{"compound": "GaP", "system": "Cu substituting for Ga (Cu_Ga), charge 0, spin 1, about C3v symmetry, nucleus: Cu with 4 P at 2.27 to 2.32 Å, part of the defect and with the most spin", "method": "HSE06", "remark": "transition-metal guests' couplings missed their lab check; sensitive to the k-mesh; much of the isotropic part may be the PAW potential's error; rough, as it's sensitive to the k-mesh; the orbital term is left out, and may be large", "principal ⁶³Cu hyperfine value (smallest in size) [MHz]": -72.1, "principal ⁶³Cu hyperfine value (middle in size) [MHz]": -72.1, "principal ⁶³Cu hyperfine value (largest in size) [MHz]": -167, "core-polarization part of the isotropic ⁶³Cu hyperfine coupling [MHz]": -38.4}